Simulation summary

* nickel orthosilicate (Ni<sub>2</sub>SiO<sub>4</sub>) in Fd-3m, No. 227, Pt-on-Ni substitution, 1 in 8: BLYP (remark: doubtful: it includes the strain energy of another functional's geometry) substitution energy E<sub>sub</sub> 3.30 eV
* Ba<sub>2</sub>AgCu in P2<sub>1</sub>/m, No. 11, (010) face, 6.9 Å film: LDA (remark: doubtful: it includes the strain energy of another functional's geometry) surface formation energy 0.80 J m-2
* AlB<sub>2</sub>N<sub>3</sub> in P6<sub>3</sub>/mcm, No. 193, sheet, 3 layers: N12 calculated direct band gap 3.457 eV
* ScNiAl<sub>4</sub> in P2<sub>1</sub>/m, No. 11, (110) face, 7.6 Å film: r2SCAN electron work function 4.09 eV
* Sc<sub>3</sub>RuAl<sub>3</sub>Sn<sub>2</sub> in P-62m, No. 189, (10-10) face, 6.0 Å film: r2SCAN electron work function 3.97 eV
* Cs<sub>2</sub>Ga<sub>2</sub>As<sub>2</sub>O, (110) film, about 8 Å thick (on the ordered crystal's own axes): PBEsol unit cell dimension a 6.470 Å, unit-cell edge length b 7.715 Å, mean nearest-neighbour (NN) spacing 2.371 Å, thickness excluding van der Waals radii 7.327 Å
* Na<sub>4</sub>AgCl<sub>5</sub> in R-3m, No. 166: PBEsol calculated electronic band gap 2.86 eV
* Mg<sub>2</sub>CdZn<sub>2</sub>Se<sub>5</sub> in P1, No. 1, neutral Zn-on-Se antisite (next to 1 Cd and 3 Mg), 30-atom cell, from the pure elements: r2SCAN formation energy E<sub>f</sub> 5.43 eV